Task: estimate the HSE06 result for C incorporated on the N sublattice (site 4 of 4) in Ta4Nb3N7 [P-6m2] (3.57% C) (remark: doubtful).
Answer: total spin moment ms of the cell 0.000 μB and largest atomic spin magnetic moment 0.000 μB

Task: estimate the HSE06 result for Cd incorporated on the Mn sublattice in orthorhombic KMnF3 [Pnma] (1 in 8) (remark: not the ground state).
Answer: total spin moment ms of the cell 35 μB and largest atomic spin magnetic moment 4.473 μB

Task: estimate the GGA-PBEsol result for Ga substituting for Ge (6-fold site) in titanite-type CaGe2O5 [C2/c] (1 in 8).
Answer: total spin moment ms of the cell 1 μB and largest atomic spin magnetic moment 0.225 μB

Q: What does r²SCAN give for a neutral C interstitial in MgB2C2 [Pnnm] (60-atom cell)?
A: The total spin moment ms of the cell is 2 μB and the largest atomic spin magnetic moment is 0.239 μB.

Task: estimate the GGA-PBEsol result for a neutral Mg vacancy (site 1 of 2) in Mg2HgZn2S5 [Cm] (30-atom cell) (remark: doubtful: the moment doesn't fit the electron count, so bands are partly filled on this k-mesh).
Answer: total spin moment ms of the cell 0.986 μB and largest atomic spin magnetic moment 0.180 μB

Task: estimate the PBEsol+D3(BJ) result for Bi incorporated on the Sn sublattice in stannite Cu2HgSnTe4 (1 in 4) (remark: doubtful).
Answer: total spin moment ms of the cell 0.005 μB and largest atomic spin magnetic moment 0.000 μB

Q: What does r²SCAN give for Hf incorporated on the Sc sublattice (site 1 of 2) in Sc2TiO5 [Cmc21] (1 in 12)?
A: The total spin moment ms of the cell is 1 μB and the largest atomic spin magnetic moment is 0.485 μB.

Q: What does GGA-PBEsol give for C incorporated on the N sublattice (site 2 of 3) in In4N3P [Pm] (1 in 12) (remark: doubtful)?
A: The total spin moment ms of the cell is 0.157 μB and the largest atomic spin magnetic moment is 0.023 μB.

Q: What does r2SCAN+D3(BJ)-ATM give for W incorporated on the Ga sublattice in NaCl-type GaN (1 in 16) (remark: doubtful)?
A: The total spin moment ms of the cell is 2.938 μB.

Q: What does WC give for Ti incorporated on the vanadium sublattice in Ca3V2O8 [C2/m] (1 in 8)?
A: The total spin moment ms of the cell is 1 μB and the largest atomic spin magnetic moment is 0.671 μB.

Q: What does GGA-PBEsol give for Te incorporated on the Br sublattice in a sheet of Sc2O2ClBr (1 in 4)?
A: The total spin moment ms of the cell is 1 μB and the largest atomic spin magnetic moment is 0.504 μB.

Q: What does GGA-PBEsol give for As incorporated on the Te sublattice in ZnGaAlSe3Te [P1] (1 in 5)?
A: The total spin moment ms of the cell is 1 μB and the largest atomic spin magnetic moment is 0.331 μB.

Task: estimate the r²SCAN result for S incorporated on the O sublattice (site 1 of 3) in Ba2LaRuO6 [P-1] (1 in 24) (remark: not the ground state).
Answer: total spin moment ms of the cell 12 μB and largest atomic spin magnetic moment 1.792 μB

Task: estimate the GGA-PBEsol result for Si incorporated on the N sublattice (site 6 of 8) in Sc4GaAl3N8 [Cm] (1 in 24) (remark: doubtful: the moment doesn't fit the electron count, so bands are partly filled on this k-mesh).
Answer: total spin moment ms of the cell 0.778 μB and largest atomic spin magnetic moment 0.046 μB

Q: What does GGA-PBEsol give for Mo substituting for Ta in Tl3TaS4 [I-43m] (1 in 4)?
A: The total spin moment ms of the cell is 0.997 μB and the largest atomic spin magnetic moment is 0.590 μB.

Q: What does LDA give for Rh incorporated on the Mg sublattice in ringwoodite (Mg2SiO4) (1 in 8) (remark: doubtful: the moment doesn't fit the electron count, so bands are partly filled on this k-mesh)?
A: The total spin moment ms of the cell is 0.874 μB and the largest atomic spin magnetic moment is 0.633 μB.

Task: estimate the r²SCAN result for a neutral Cs interstitial in Cs2KMoF6 [Fm-3m] (30-atom cell).
Answer: total spin moment ms of the cell 8 μB and largest atomic spin magnetic moment 1.943 μB

Task: estimate the r²SCAN result for S incorporated on the N sublattice (site 3 of 5) in In3Ga2N5 [R3m] (20% S) (remark: doubtful).
Answer: total spin moment ms of the cell 0.307 μB and largest atomic spin magnetic moment 0.073 μB

Q: What does mBJ give for a neutral Al vacancy in AlTiTaO6 [P42nm] (36-atom cell)?
A: The total spin moment ms of the cell is 3 μB and the largest atomic spin magnetic moment is 0.695 μB.

Task: estimate the r²SCAN result for a neutral Sc vacancy (site 2 of 4) in YScN2 [R3m] (48-atom cell) (remark: doubtful: the moment doesn't fit the electron count, so bands are partly filled on this k-mesh).
Answer: total spin moment ms of the cell 2.133 μB and largest atomic spin magnetic moment 0.284 μB

Q: What does HSE06 give for a neutral Cd interstitial in Cd5ZnSTe5 [Pmm2] (24-atom cell) (remark: doubtful)?
A: The total spin moment ms of the cell is 0.250 μB and the largest atomic spin magnetic moment is 0.013 μB.

Task: estimate the r2SCAN+rVV10 result for As substituting for S (next to 4 Zn) in HgZn2S2Se [R3m] (1 in 8) (remark: doubtful: the moment doesn't fit the electron count, so bands are partly filled on this k-mesh).
Answer: total spin moment ms of the cell 0.553 μB and largest atomic spin magnetic moment 0.072 μB

Task: estimate the r²SCAN result for a neutral Rh-on-Na antisite in NaRhSe2 [R-3m] (28-atom cell).
Answer: total spin moment ms of the cell 1.999 μB and largest atomic spin magnetic moment 1.384 μB

Q: What does TASK give for Zn incorporated on the Fe sublattice in Sr2FeNbO6 [Fm-3m] (1 in 4) (remark: not the ground state; doubtful: the moment doesn't fit the electron count, so bands are partly filled on this k-mesh)?
A: The total spin moment ms of the cell is 14.34 μB and the largest atomic spin magnetic moment is 4.108 μB.

Q: What does r2SCAN+rVV10 give for Y incorporated on the Ba sublattice (13-fold site) in Ba2LaRh [P4/nmm] (1 in 16) (remark: doubtful)?
A: The total spin moment ms of the cell is 0.061 μB and the largest atomic spin magnetic moment is 0.112 μB.

Task: estimate the r2SCAN+rVV10 result for a neutral Se vacancy in CsLiSeO4 [F-43m] (56-atom cell) (remark: doubtful: the cell's symmetry or starting geometry may have kept it from a lower structure).
Answer: total spin moment ms of the cell 6 μB and largest atomic spin magnetic moment 1.416 μB

Task: estimate the HISS result for Zn incorporated on the Al sublattice in Ni2AlO4 [I41/amd] (1 in 4).
Answer: total spin moment ms of the cell 11 μB

Task: estimate the r²SCAN result for a neutral Ru interstitial in Ba2RuN2 [I4/mmm] (25-atom cell) (remark: doubtful: the moment doesn't fit the electron count, so bands are partly filled on this k-mesh).
Answer: total spin moment ms of the cell 3.744 μB and largest atomic spin magnetic moment 0.702 μB

Task: estimate the MS-B86bl result for Se substituting for N in AgCNS [Pnnm] (12.5% Se).
Answer: total spin moment ms of the cell 1 μB and largest atomic spin magnetic moment 0.344 μB

Q: What does r²SCAN give for Ge substituting for O (4-fold site) in BaZrO3 [I4/mcm] (1 in 24)?
A: The total spin moment ms of the cell is 2 μB and the largest atomic spin magnetic moment is 0.700 μB.

Q: What does TASK give for Br incorporated on the O sublattice (site 4 of 5) in pseudowollastonite-type SrSiO3 (1 in 18)?
A: The total spin moment ms of the cell is 0.995 μB and the largest atomic spin magnetic moment is 0.302 μB.

Q: What does r²SCAN give for a neutral In vacancy (site 3 of 3) in In3Ga4P6As [Cm] (28-atom cell) (remark: doubtful: the moment doesn't fit the electron count, so bands are partly filled on this k-mesh)?
A: The total spin moment ms of the cell is 1.881 μB and the largest atomic spin magnetic moment is 0.435 μB.